| crystal | case | functional | remark | result |
|---|---|---|---|---|
| gas-phase dissociative ionization e⁻ + TMCTS → C4H15O4Si4 (SMILES C[Si]1O[SiH](C)O[SiH](C)O[SiH](C)O1) + H⁺ + 2 e⁻ | parent molecule: 2,4,6,8-tetramethylcyclotetrasiloxane | PBE0-D3(BJ)//ωB97X-D3(BJ) | not checked against measurements | thermodynamic energy threshold E_thr at 0 K 17.47 eV |
| glassy In2O3 | O atom (neighbours In at 2.04 Å (which has 5 O), In at 2.14 Å (5 O), In at 2.18 Å (5 O), In at 2.19 Å (6 O); 3.24 Å from the defect) at an O vacancy holding one H (charge +1; as H on metal; the missing O was bonded to 3 In; nearest metals In at 2.0 Å, In at 2.2 Å, In at 2.5 Å, In at 3.2 Å and In at 3.7 Å) | r²SCAN | not checked against measurements; a learned potential made the glass; without the cell's charged background, about 0.2 eV higher per unit of positive charge; with the core hole its sign may differ | initial-state contribution to the O 1s binding energy shift from the average over O atoms in the defect-free film 0.34 eV; ΔEB(O 1s, initial state) with respect to the same site in the defect-free cell 0.20 eV |
| amorphous phase of In-Ga-Zn-O with 4:1:1 cation stoichiometry | Ga atom (with a share of the trapped electrons; neighbours O at 1.84, 1.89 and 1.97 Å; nearest metal In at 2.71 Å; 2.24 Å from the defect) at an O vacancy holding one H (charge -1; as H on metal; the missing O was bonded to 2 In and 2 Ga; nearest metals Ga at 1.8 Å, Ga at 2.2 Å, In at 2.3 Å, In at 2.3 Å and Ga at 3.4 Å) | r²SCAN | a learned potential made the glass; the structure isn't a minimum in HSE06; it may ionize in a larger cell; metals trap two of the electrons, and in HSE06 such forms are almost never as stable as charge +1 | s-electron gain inside the atomic sphere vs. the same atom with no defect 0.07 |
| gas-phase reaction BMe3(PH3) → BMe3 + PH3 | - | CCSD(T)//PBE0-D3(BJ) | - | bond-breaking enthalpy at 298 K 9.6 kJ/mol |
| the product complex of the gas-phase reaction HF + Si(OCH3)(OSiH3)3 → CH3OH + SiF(OSiH3)3 | singlet; second reactant: a molecular model of a methoxy group; surface modeled: silica | PBE0-D3(BJ)//ωB97X-D3(BJ) | not checked against measurements | relative enthalpy ΔH at 298 K (isolated reactants taken as zero) -60.3 kJ/mol |
| amorphous InGaZnO4 surface with OH at an areal density of 6.9 nm⁻² | C atom (in C5H8InO3; bonded to H and 2 C) of the adsorbed product of the step O-In(acac)2* + H2O → O-In(OH)(acac)* + Hacac (earlier: In(acac)3 binds at O-H and loses acac as Hacac), adsorbed at an areal density of 0.86/nm² | HSE06 ΔSCF on r²SCAN+rVV10 geometries | its lab check passed, but had no case like this; one small patch, and a learned potential made the glass; the surface is metastable, as it has a lower form; the product may have lower forms | EB(C 1s) (adsorbate-free surface E_vac = 0, calibrated to one experimental line) 288.91 eV |
| the gas-phase reaction AsH2(NiPr2) → AsH + HNiPr2 | - | transition-state theory on CCSD(T)//PBE0-D3(BJ) | not checked against measurements; the products need a change of spin | common logarithm of the unimolecular rate coefficient in the high-pressure limit (s⁻¹), 200 °C -5.4; common logarithm of the unimolecular rate coefficient in the high-pressure limit (s⁻¹), 300 °C -2.1; common logarithm of the unimolecular rate coefficient in the high-pressure limit (s⁻¹), 400 °C 0.2 |
| dissociative (e,2e) reaction of gas-phase GeH2(OH) leading to neutral GeH(OH) and the H⁺ ion | - | ωB97M-V//ωB97X-D3(BJ) | not checked against measurements | thermodynamic energy threshold E_thr at 0 K 15.18 eV |
| amorphous Al2O3 with 7.2 OH per nm² | reaction C4H4N* + H2 → pyrrole + H* at a full inhibitor layer of pyrrole (bound by pyrrole + OH* → C4H4N* + H2O; 2.7 per nm²), 1.11 nm² cell | r²SCAN+rVV10 | one patch of a glass that a learned potential made; the slab has a lower form | dTS(H–N) of the bond formed in the reaction 1.28 Å; dTS(H–Al) of the bond formed in the reaction 1.81 Å; transition-state distance of the cleaved H-H bond 1.06 Å; N–Al separation at the saddle point for the bond that breaks 2.14 Å; TS imaginary frequency (lower bound) 968 1/cm; zero-point energy correction to the transition-state energy relative to the separated reactants 0.15 eV |
| Si dangling bond (O_3≡Si•) near the nitrided SiO2/Si(001) interface | 5.8 Å into the amorphous SiO2 from interface 1, total charge 0, reaction: Si• + H2 → Si-H + H | HSE | one path at one site in one model; this method missed its lab check | EIS − E(DB⁰) − E(H2, gas) 0.59 eV; energy at the top of the minimum-energy path relative to the unreacted neutral dangling bond and isolated H2 0.97 eV; final-state energy relative to the isolated neutral dangling bond and gas-phase H2 0.76 eV; reaction energy for infinitely separated reactants and products 0.43 eV |
| thermal ALD of MoSi2 on Si-terminated tetragonal MoSi2(112) from MoF5, then Si3H8 | doses: 10 Pa for 2 s then 100 Pa for 10 s, with 5 s purges | a mean-field microkinetic model on RPBE//rev-vdW-DF2 (worse than guessing on published processes) | this model missed its lab check; growth from the precursor alone may be false; saturation is unsure, as dense layers rebuild the surface; no growth of MoSi2; that may be false, as this functional puts deposition too far uphill | net Mo growth per cycle at 100 °C 0.00 atoms/nm²; net Si growth per cycle at 100 °C 0.00 atoms/nm²; net Mo growth per cycle at 300 °C 0.00 atoms/nm²; net Si growth per cycle at 300 °C 0.00 atoms/nm² |
| Ti at the coincidence interface of Rh(111) with Ta-terminated WC-type TaN(0001) | substituting for Rh 3.3 Å from the interface plane, one solute atom per 1.00 nm², matched at 16:13 surface cells, rotated by 13.9°, TaN strained by 1.5% and 1.5% | r²SCAN | not checked against measurements; an idealized interface, with no sites tried inside the TaN | ΔE_seg (bulk Rh substitutional reference, negative = exothermic segregation) 0.26 eV |
| α-In2Se3-like monolayer In2S3 | biaxial strain of +2%, optimized from a polar starting geometry, lower metal four-coordinate and upper metal six-coordinate | GGA-PBEsol | not checked against measurements | valence-band maximum (VBM) vs. vacuum above the slab -7.097 eV; conduction band edge Ec relative to the vacuum level on the upper side -6.008 eV |
| thiophene adsorbed on amorphous Si2N2O with 1.7 NH2, 3.4 OH and 3.4 NH per nm² | coverage 0.85 per nm², intact | r²SCAN+rVV10 | one small patch, and a learned potential made the glass; the surface is metastable, as it has a lower form | shortest non-bonded adsorbate C to surface H distance 2.55 Å |
| polar orthorhombic (Pca21) HfO2 with Sc on 6.25% of the cation sites and compensating vacancies on 1.56% of the O sites | (001) film at 0% biaxial strain, one quasi-random Hf30Sc2O63 cell | DFT-LDA | not checked against measurements | calculated bandgap (counting any defect levels) 3.46 eV |
| gas-phase dissociative ionization e⁻ + Co(CO)(NO)(SMe2) → Co(CO)(NO) + Me2S⁺ + 2 e⁻ | - | PBE0-D3(BJ)//ωB97X-D3(BJ) | not checked against measurements | thermodynamic energy threshold E_thr at 0 K 9.70 eV |
| amorphous phase of In-Ga-Zn-O with 1:4:1 cation stoichiometry | O atom (neighbours Ga at 1.87 Å (which has 5 O), Ga at 1.93 Å (4 O), In at 2.15 Å (6 O); 2.85 Å from the defect) at an O vacancy (charge +1; the missing O was bonded to 1 In, 2 Ga and 1 Zn; nearest metals Ga at 1.8 Å, In at 2.3 Å, Zn at 2.7 Å, Ga at 2.8 Å and Zn at 3.2 Å) | r²SCAN | not checked against measurements; a learned potential made the glass; this form is never the stable one in HSE06 | isotropic ¹⁷O hyperfine constant a_iso -75.1 MHz; oxygen-17 principal hyperfine parameter A of smallest magnitude -66.1 MHz; intermediate-magnitude principal component of the oxygen-17 hyperfine interaction -66.8 MHz; largest-magnitude principal value of the ¹⁷O hyperfine tensor -92.3 MHz |
| gas-phase dissociative electron attachment e⁻ + AlMe(NHMe) → Al(NHMe) + CH3⁻ | - | ωB97M-V//ωB97X-D3(BJ) | not checked against measurements | thermodynamic energy threshold E_thr at 0 K 1.51 eV |
| reaction of adsorbed N,N'-diisopropylacetamidinate with adsorbed NH3 to give adsorbed N,N'-diisopropylacetamidine and adsorbed NH2 on Cu(111) | HiPr-amd: N,N'-diisopropylacetamidine, iPr-amd: N,N'-diisopropylacetamidinate | rev-vdW-DF2 | not checked against measurements | energy of reaction with all species adsorbed separately 0.36 eV |
| amorphous phase of In-Ga-Zn-O with 1:2:1 cation stoichiometry | O atom (of a hydroxyl; neighbours Zn at 1.99 Å (which has 4 O), Zn at 2.03 Å (4 O), Zn at 2.09 Å (4 O); H at 0.967 Å; 0.97 Å from the defect) at interstitial H (charge +1; as a hydroxyl; nearest metals Zn at 2.5 Å, Zn at 2.5 Å, Zn at 2.5 Å, Ga at 3.2 Å and Ga at 3.2 Å) | HSE06 ΔSCF on r²SCAN geometries | a learned potential made the glass; without the cell's charged background, about 0.2 eV higher per unit of positive charge | O 1s XPS binding energy shift vs. the mean over O atoms in the defect-free film 1.70 eV |
| TiCl4 adsorbed on hydroxylated β-Ga2O3(010), with 5.8 terminal OH and 5.8 bridging OH per nm² | coverage 0.73 per nm², intact | r²SCAN+rVV10 | - | net atoms-in-molecules (Bader) charge on the adsorbate -0.13 e; adsorbate-induced shift of the vacuum level 1.29 eV |
| amorphous phase of In-Ga-Zn-O with 3:2:1 cation stoichiometry | O atom (bonded to 2 In and 1 Ga; 3.99 Å from the defect) at an O vacancy holding one H (charge -1; as H on metal; the missing O was bonded to 3 In and 1 Ga; nearest metals Ga at 1.6 Å, In at 1.7 Å, In at 2.3 Å, In at 2.5 Å and Ga at 3.7 Å) | r²SCAN | such values missed their lab check; a learned potential made the glass; it may ionize in a larger cell; metals trap two of the electrons, and in HSE06 such forms are almost never as stable as charge +1 | C_Q (e²qQ/h) of ¹⁷O 5.87 MHz; ηQ 0.17 |
| one Bi atom on substrate-free monolayer 1H-WSe2 with a W-centred vacancy complex that includes all six Se neighbours, three from each face | - | rev-vdW-DF2 on r²SCAN+rVV10 geometries | the same calculation in r2SCAN+rVV10 missed its lab check; the empty opening is metastable | Eb at the lowest-energy site, relative to the free atom (positive = bound) 6.07 eV; ΔE_min (ref. adatom on pristine sheet) -5.74 eV |
| F-terminated m-HfO2(-111) (18.3 F nm⁻²) | Si atom (bonded to 2 N and 2 C) of intact adsorbed SiMe2(NMe2)2, adsorbed at an areal density of 0.76/nm² | r²SCAN ΔSCF on r²SCAN+rVV10 geometries | its lab check passed, but had no case like this; the surface is metastable, as it has a lower form; a bond of the surface opens | EB(Si 2p3/2) (adsorbate-free surface E_vac = 0, calibrated to one experimental line) 108.93 eV |